{"compound": "beta-Ga2O3", "space_group": "C2/m", "system": "Li on Ga's site next to interstitial H, charge 0, spin 1/2, on the Ga site with 4 O at a mean 1.84 Å, about C1 symmetry, nucleus: Ga with 6 O at 1.92 to 2.08 Å, 2.0 Å from the atom with the most spin", "method": "PBEsol on HSE06 geometries", "remark": "the isotropic part lacks core polarization", "A_iso(⁶⁹Ga) [MHz]": -55.3, "⁶⁹Ga anisotropic hyperfine parameter b (A∥ = a + 2b) [MHz]": -0.40}